r²SCAN predicts that the (100) facet of ordered Ge₀.₅SiSn₀.₅C [I4̄m2, tetragonal] (3.5-Å-thick slab) has a calculated smallest direct gap of 0.482 eV. GGA-PBEsol predicts that GeSi3O8 [Cmmm] has a volume of 8.2 Å³ per atom. LDA predicts that mackinawite (FeS) [P4/nmm] has a density of states within about 0.4 eV of the Fermi level of 0.615 states/eV per atom. GGA-PBE predicts that the (110) surface of B2 CoFe [Pm-3m] (12.1 Å film) has a work function of 4.87 eV. GGA-PBE predicts that the (101) facet of LaFe₂P₂ (lanthanum iron phosphide) [I4/mmm, tetragonal] (7.1-Å-thick slab) (remark: doubtful) has a density of states within about 0.2 eV of the Fermi level of 1.094 states/eV per atom. LDA gives the (010) facet of IrSbS [Pmn2₁, orthorhombic] (9.8-Å-thick slab) a surface energy of 2.06 J/m². AM05 predicts that θ-Al₂Cu has a density of states within about 0.4 eV of the Fermi level of 0.341 states/eV per atom. GGA-PBE gives Si₂CGe [P3m1, trigonal] a density of states within about 0.2 eV of the Fermi level of 0.179 states/eV per atom.